Computed values

Q: What does LDA give for a (100)-oriented N1 O1 Sb1 Th2 surface (I-4m2) (film thickness 12.0 Å)?
A: The vacuum work function is 3.28 eV.

Task: estimate the PBEsol result for the neutral hafnium vacancy (site 2 of 2) in a sheet of ordered Hf0.75Ti0.25Se2 (36-atom supercell).
Answer: vacuum work function 5.95 eV

Q: What does vdW-DF3-opt1 give for a (100)-oriented B1 Co2 Ge1 Y1 surface (I4mm) (film thickness 5.6 Å)?
A: The vacuum work function is 4.33 eV.

Q: What does PBEsol give for a thin (110)-oriented layer of Ag1 Ga1 La1 Sc1 (around 13 angstroms thick, outermost gallium swapped out for indium)?
A: The vacuum work function is 3.28 eV.

Q: What does HSE06 give for a (100)-oriented Cs2 Pd1 Te2 surface (Immm) (film thickness 6.1 Å) (remark: doubtful)?
A: The vacuum work function is 2.74 eV.

Task: estimate the HSE06 result for the (10-10) surface of Y4Zn3Al (R-3m) (5.8 Å film).
Answer: vacuum work function 3.26 eV

Task: estimate the PBEsol result for a (010)-oriented Ge1 In1 La2 surface (Amm2) (film thickness 4.6 Å).
Answer: vacuum work function 3.01 eV

Q: What does HSE12 give for a (100)-oriented Al2 Mg2 Zn3 surface (C2/m) (film thickness 9.1 Å)?
A: The vacuum work function is 3.88 eV.

Task: estimate the r²SCAN result for a (001)-oriented S2 Zr5 surface (C2/c) (film thickness 15.9 Å).
Answer: vacuum work function 3.51 eV

Q: What does optPBE-vdW give for a (001)-oriented Cu4 Mn1 Se4 surface (I-42m) (film thickness 16.7 Å)?
A: The vacuum work function is 4.68 eV.

Q: What does r²SCAN give for a (100)-oriented Ga5 Mn2 surface (P4/mbm) (film thickness 13.0 Å)?
A: The vacuum work function is 4.22 eV.

Task: estimate the rev-vdW-DF2 result for a (010)-oriented Ag1 Sr2 surface (C2/m) (film thickness 8.6 Å).
Answer: vacuum work function 2.67 eV